At the DFT (PBEsol) level, Ba2TiSnO6 in P4/mmm shows a volume of 13.4 Å³/atom.
At the DFT (PBE) level, rutile SnO2 in P4_2/mnm (+0.75% shear strain between [100] and [001]) shows an energy relative to the unstrained cell of 0.190 meV/atom and a shear stress of 0.636 GPa.
At the PET-MAD-S 1.6 (machine-learned potential) level, ZrSiC2 in R3m shows a volume of 13.4 Å³/atom.
At the DFT-LDA level, TiSSe in P6_3mc shows a volume of 19.2 Å³/atom.
At the HSE06@PBE level, CdMgTe2 in P3m1 (-1.6% biaxial strain in the (0001) plane) shows a calculated smallest direct gap of 2.140 eV.
According to AM05, Ga2AlPAs2 in P3m1 has a calculated band gap of 1.06 eV.
According to r2SCAN meta-GGA, TiGe in F-43m (remark: doubtful: the cell is unstable against strain in DFT) has an elastic constant C11 of 58.07 GPa, an elastic constant C12 of 70.63 GPa and an elastic constant C44 of -5.11 GPa.
At the DFT (PBE) level, GeSi3C3Sn in P3m1 (-0.8% uniaxial strain along [11-20]) shows a lattice constant a of 3.402 Å, a lattice constant c of 11.42 Å, a density of 4.545 g/cm³, a mean distance to the nearest neighbour of 1.967 Å, a shortest distance from Sn to its first shell of neighbours of 2.129 Å and a longest distance from Sn to its first shell of neighbours of 2.131 Å.
In experiments on unstrained NaOH (orthorhombic, Cmcm), the refractive index is 1.47 (at 589 nm, middle principal value). At the PBE+D4 level, monoclinic NaOH (-1% biaxial strain in the (001) plane) shows a mean electronic relative permittivity of 2.395 and a long-wavelength refractive index (mean over directions) of 1.548.
According to GFN1-xTB (tight binding), ZrMoS4 in Cm (remark: doubtful: it relaxed to a cell whose proportions differ from the given one's by over 8%; without LO-TO splitting) has a highest zone-center phonon frequency of 343 cm-1.
According to DFT-LDA, PbSrTi2O6 in Fm-3m has a mean electron effective mass of 0.57 m_e.
According to DFT (PBEsol), rutile CoF2 (-1.6% biaxial strain in the (001) plane) has a net magnetic moment of 1.00 μB/atom.